First-principles data

HSE run on cubic diindium trioxide, F interstitial defect complexed with a Zr atom occupying an In lattice site, charge +1, spin 1/2, on the In site with 6 O at a mean 2.19 Å, about C1 symmetry, nucleus: In with 6 O at 2.11 to 2.24 Å, 4.62 Å from the atom with the most spin (remark: a lower, rearranged state exists) finished: NQCC of ¹¹⁵In = 106 MHz, quadrupole asymmetry parameter = 0.83, Voronoi atomic spin population ρ = 0.000 electrons, site-projected net spin of s character (PAW sphere) = -0.001 electrons, Nd↑ − Nd↓ in the atom's PAW sphere = 0.001 electrons